First-principles data

At the r²SCAN level, the P–vacancy complex (P_S–V_Mo) in 2H-MoS2 (2H polytype, at the measured lattice, charge -3, C1 but nearly Cs symmetry, local vibrational mode: the highest of 2, mainly a stretch of S-P) (remark: the structure may be metastable in r2SCAN) shows a fraction of the mode's kinetic energy on one S atom 2.08 Å from the defect P atom of 0.49, a KE(defect P)/KE(mode) of 0.46, a fraction of the mode's kinetic energy on a Mo atom 2.46 Å from the defect's P atom of 0.02 and an angle between the c axis and the displacement of the defect P atom of 20 degrees. According to rev-vdW-DF2, the reaction Ni(dmap)2(g) + 5/3 Al(CH3)3(g) → NiAl(s) + 2/3 AlH2(dmap)(g) + 4/3 CH3N(CH3)CH2C(CH3)O(g) + 5 CH3(g) (dmap: 1-dimethylamino-2-propoxide) (remark: this method missed its lab check, putting depositions too far uphill) has an E_elec(products) − E_elec(reactants) of 7.53 eV, a ΔG at 200 °C with each gas at 1 bar of 3.64 eV, a ΔG at 300 °C with each gas at 1 bar of 2.96 eV and a ΔG at 400 °C with each gas at 1 bar of 2.29 eV. According to HSE06 on r2SCAN+rVV10 geometries, Mg-Ti co-doped h-BN-like GaN (16.7% Mg, 16.7% Ti of cation sites), constrained to be planar (clamped to the wurtzite phase's (0001) plane at +2% biaxial strain, one quasi-random Ga32Mg8Ti8N48 cell) (remark: not checked against measurements) has a relative energy with respect to the wurtzite film of 279.4 meV per formula unit. According to HISS, interstitial Ag near the interface of amorphous HfO2 on amorphous InGaZn4O7 (3.7 Å into the amorphous InGaZn4O7 from interface 2, bonded to 4 O at charge +5, bonded to 3 O + 3 Zn at charge +1) (remark: one site in one model; a metastable level in HSE06; the glass itself may hold the carrier; includes a wider rearrangement of the stack; the defect moves or rebonds away from this site; its depth differs with its charge) has a +2/+1 CTL referenced to the VBM of amorphous InGaZn4O7 of 0.98 eV. At the ωB97X-D3(BJ) level, the gas-phase addition WO2Cl2 + HBr → WO(OH)BrCl2 shows a Hirshfeld partial charge on W in the reaction product of 0.72 e. At the HSE06 ΔSCF on r2SCAN geometries level, a Ca substitutional on Ga (Ca_Ga) in zinc-blende GaAs [F-43m] (charge -1, atom: Ga with 4 As at 2.40 to 2.47 Å, 4.1 Å from the defect) (remark: such values missed their lab check, which had only other elements; one k-point can split like atoms by about 0.3 eV) shows a change in gallium 2p binding energy from its perfect-crystal value of -0.27 eV. At the r2SCAN+rVV10 level, the reaction O-SiH2(NEt2)* + H2 → O-SiH3* + HNEt2 (co-reactant's ligand exchange; following O-H* + SiH2(NEt2)2 → O-SiH2(NEt2)* + HNEt2; the grafted Si is bonded to one O of the surface) on α-cristobalite SiO2(101) surface with 4.9 single silanol groups/nm² (1.63 nm² cell) shows a vacuum-aligned highest occupied eigenvalue of the initial slab of -6.24 eV, an E_LUMO of the slab vs. vacuum (before the step) of -1.05 eV and a Δμ_⊥ per cell (TS minus unreacted surface, positive toward vacuum) of -0.41 e Å. According to r²SCAN, a Zn atom (with a share of the trapped electrons; neighbours O at 1.96, 2.06 and 2.15 Å; nearest metal Ga at 2.43 Å; 6.21 Å from the defect) at interstitial H (charge -1; as a hydroxyl; nearest metals Ga at 2.3 Å, Zn at 2.4 Å, Zn at 2.6 Å, Zn at 2.7 Å and Zn at 3.0 Å) in amorphous oxide of Ga and Zn in the atomic ratio 1:2 (remark: not checked against measurements; a learned potential made the glass; metals trap two of the electrons, and in HSE06 such forms are almost never as stable as charge +1; includes a lasting rearrangement of the glass; without the cell's charged background, about 0.2 eV higher per unit of positive charge; with the core hole its sign may differ) has an initial-state Zn 1s binding energy relative to the average for zinc in the defect-free film of 0.16 eV and an initial-state ΔBE(Zn 1s) vs. the same atom without the defect of 0.36 eV. According to r2SCAN+rVV10, a single W adatom on the Mo(110) surface alloy with 25 at.% Ge in the outermost layer (remark: this method missed its lab check on metal adatoms; the added element's arrangement is assumed) has an adsorption energy relative to the free atom (negative = bound) of -5.609 eV. According to r²SCAN, GaAlAs2 (P-4m2) with Cd on 6.25% of the Ga sites (6.8×10²⁰ cm⁻³) (ordered alloy, periodic array of neutral dopants, at the undoped r2SCAN lattice, no spin-orbit coupling) (remark: not checked against measurements) has a calculated band gap E_g of the undoped host of 1.448 eV. According to r2SCAN with half a core hole, an O atom (neighbours In at 2.11 Å (which has 5 O), In at 2.25 Å (6 O), In at 2.30 Å (5 O), In at 2.34 Å (6 O); 2.25 Å from the defect) at an O vacancy (charge +2; the missing O was bonded to 4 In; nearest metals In at 2.3 Å, In at 2.7 Å, In at 2.7 Å, In at 2.8 Å and In at 3.4 Å) in amorphous oxide of In and Zn in the atomic ratio 5:1 (1 eV broadening, energy scale calibrated to ZnO's measured peak) (remark: not checked against measurements; a learned potential made the glass) has an O K-edge σ_abs at peak 1 of 2 of 1.39 Mb and an O K-edge XAS peak cross-section (peak 2 of 2) of 0.88 Mb. According to optB88-vdW//rev-vdW-DF2, the elementary step H2* + O* ⟶ OH* + H* on O-precovered Ru(10-15) at 8.9 O per nm² (1.35 nm² cell) (remark: not checked against measurements; the layer rearranges into a higher form than its reference, and a lower one may exist; the search may have missed a lower arrangement of the layer) has a Δ_rE for separately adsorbed species of -0.71 eV.